Computed values

We ran r2SCAN on a (100) film of PdAu2Sn6 (about 10 Å thick (on the ordered crystal's own axes), with Ge for the outermost Sn) (remark: doubtful) and found that its DOS near E_F (about ±0.2 eV) is 0.493 states/eV per atom. When a thin (100)-oriented layer of Ta3WMo2 (~9 Å thick, indexed on the ordered crystal's axes, outermost Mo replaced by Cr) is calculated with PBEsol (remark: doubtful), the DOS near E_F (about ±0.2 eV) is 0.983 states/eV per atom. We ran r2SCAN on a thin (100)-oriented layer of CaZn2Al2 (with a thickness of about 8 Å) (remark: doubtful) and found that its DOS near E_F (about ±0.2 eV) is 0.417 states/eV per atom. We ran r2SCAN on the (001) surface of TiGa [I41/amd] (4.8 Å film) and found that its DOS near E_F (about ±0.2 eV) is 1.349 states/eV per atom. We ran PBEsol on a (110) slab of tetragonal TiTaWRu [#99] (17.7 Å slab) and found that its DOS near E_F (about ±0.2 eV) is 0.784 states/eV per atom. When a (001) slab of tetragonal VMo2 [#139] (13.8 Å slab) is calculated with r2SCAN, the DOS near E_F (about ±0.2 eV) is 1.085 states/eV per atom. We ran HSE06 on a thin (010)-oriented layer of Ni2SnSb (slab thickness of about 10 Å, surface indexed in the ordered cell) and found that its DOS near E_F (about ±0.2 eV) is 0.428 states/eV per atom. We ran r2SCAN on a (11-20) slab of rhombohedral BaPd2Ge [#166] (6.5 Å slab) and found that its DOS near E_F (about ±0.2 eV) is 0.593 states/eV per atom. We ran r2SCAN on a (10-10) slab of hexagonal YNi2In [#194] (11.3 Å slab) and found that its DOS near E_F (about ±0.2 eV) is 0.684 states/eV per atom. When tetragonal Ir2CoZn [#99] is calculated with LDA, the DOS near E_F (about ±0.2 eV) is 0.977 states/eV per atom, the mean magnitude of the group velocity on the Fermi surface is 3.180 10⁵ m/s, the spin polarization near the Fermi level is 5.49 % and the largest atomic spin magnetic moment is 0.672 Bohr magnetons. When a (100) slab of orthorhombic La3Ni [#62] (7.0 Å slab) is calculated with r2SCAN, the DOS near E_F (about ±0.2 eV) is 1.186 states/eV per atom. We ran MVS on a (11-20) slab of rhombohedral Y2PtTe [#160] (8.3 Å slab) and found that its DOS near E_F (about ±0.2 eV) is 0.326 states/eV per atom. We ran r2SCAN+rVV10 on the (110) surface of CoPtCuAl5 [P4mm] (8.0 Å film) and found that its DOS near E_F (about ±0.2 eV) is 0.342 states/eV per atom, its spin polarization near the Fermi level is 4.21 % and its largest atomic spin magnetic moment is 1.162 Bohr magnetons. When cubic Pd2Ni6N [#225] is calculated with HSE06, the DOS near E_F (about ±0.2 eV) is 0.830 states/eV per atom. We ran HSE12s on a (100) slab of tetragonal SmAu2Si2 [#139] (4.3 Å slab) and found that its DOS near E_F (about ±0.2 eV) is 0.473 states/eV per atom, its spin polarization near the Fermi level is -12.29 % and its largest atomic spin magnetic moment is 5.970 Bohr magnetons. We ran HSE06 on the (100) surface of SrAu5Zn [I-4m2] (10.7 Å film) (remark: doubtful) and found that its DOS near E_F (about ±0.2 eV) is 0.262 states/eV per atom. We ran PBEsol on a thin (10-10)-oriented layer of HfRhAs (slab thickness of about 11 Å, surface indexed in the ordered cell) and found that its DOS near E_F (about ±0.2 eV) is 0.668 states/eV per atom. When a (010) slab of orthorhombic Zr5In [#65] (20.4 Å slab) is calculated with PBEsol, the DOS near E_F (about ±0.2 eV) is 1.311 states/eV per atom. When a (0001) film of Au3Sb2 (about 8 Å thick, with Pt for the outermost Au) is calculated with r2SCAN, the DOS near E_F (about ±0.2 eV) is 0.521 states/eV per atom. When a (100) slab of orthorhombic Ca3Zn [#62] (11.8 Å slab) is calculated with LDA, the DOS near E_F (about ±0.2 eV) is 1.030 states/eV per atom. We ran r2SCAN+rVV10+SOC on a (110) slab of tetragonal Sc3Au2Cu [#123] (9.4 Å slab) and found that its DOS near E_F (about ±0.2 eV) is 0.822 states/eV per atom. We ran HSE06+D3(BJ) on a two-dimensional structure of hexagonal PtTe2 [#186] (4L) and found that its DOS near E_F (about ±0.2 eV) is 0.189 states/eV per atom. We ran r2SCAN+rVV10 on a (001) slab of monoclinic Fe2Ir [#12] (5.8 Å slab) and found that its DOS near E_F (about ±0.2 eV) is 0.774 states/eV per atom, its spin polarization near the Fermi level is -44.42 % and its largest atomic spin magnetic moment is 3.209 Bohr magnetons. We ran rVV10 on a thin (10-10)-oriented layer of Sc3RuPt2 (~12 Å thick ({211} of the parent cubic lattice), outermost Pt replaced by Ir) (remark: doubtful) and found that its DOS near E_F (about ±0.2 eV) is 0.629 states/eV per atom. When a (001) slab of monoclinic Mg5YAg6 [#10] (21.3 Å slab) is calculated with r2SCAN+D3(BJ)+SOC, the DOS near E_F (about ±0.2 eV) is 0.360 states/eV per atom. We ran vdW-DF3-opt1 on a (110) film of Zr3Ti2Zn (about 9 Å thick, with Mn for the outermost Ti) and found that its DOS near E_F (about ±0.2 eV) is 1.085 states/eV per atom. When a (100) slab of tetragonal PtNi2Cu5 [#139] (9.0 Å slab) is calculated with PBEsol (remark: doubtful), the DOS near E_F (about ±0.2 eV) is 1.105 states/eV per atom. When a (11-20) slab of hexagonal LaCo2 [#191] (5.8 Å slab) is calculated with HSE06 (remark: doubtful: the cells may be in different spin or electronic states, so their differences needn't come from the stated change), the DOS near E_F (about ±0.2 eV) is 0.264 states/eV per atom, the spin polarization near the Fermi level is -1.43 % and the largest atomic spin magnetic moment is 1.974 Bohr magnetons. When a (110) slab of tetragonal Ag3Cu7 [#99] (7.7 Å slab) is calculated with LDA (remark: doubtful), the DOS near E_F (about ±0.2 eV) is 0.330 states/eV per atom. When a (100) slab of orthorhombic Cu2Zn3 [#43] (8.7 Å slab) is calculated with PBEsol, the DOS near E_F (about ±0.2 eV) is 0.312 states/eV per atom. We ran PBEsol on a (100) slab of tetragonal TbAu2Si2 [#139] (4.2 Å slab) and found that its DOS near E_F (about ±0.2 eV) is 1.712 states/eV per atom, its spin polarization near the Fermi level is -82.74 % and its largest atomic spin magnetic moment is 5.755 Bohr magnetons. We ran PBEsol on a (100) slab of orthorhombic PtTe5 [#65] (8.2 Å slab) (remark: doubtful) and found that its DOS near E_F (about ±0.2 eV) is 0.612 states/eV per atom.